Simulation summary

Calculations on Ta_{Mo} (site 1 of 2) in α-nickel(II) molybdate in C2/m (1 in every 4 substituted) with DFT (PBEsol) yield a substitution energy of -1.6 eV.

With MACE-MPA-0 (machine-learned potential), we obtain for W substituting for Pt (11-fold site) in Pt2Ge in P31m (1 in 18) a substitution energy of 1.6 eV.

Calculations on Cl_{Se} (3-fold site) in Chevrel-phase SrMo6Se8 (1 in every 16 substituted) with DFT-LDA (remark: doubtful: it includes the strain energy of another functional's geometry) yield a substitution energy of -1.1 eV.

With DFT-LDA, we obtain for I_{At} (2-fold site) in a sheet of LaAt3 (1 in every 24 substituted) (remark: doubtful: it includes the strain energy of another functional's geometry) a substitution energy of -0.6 eV.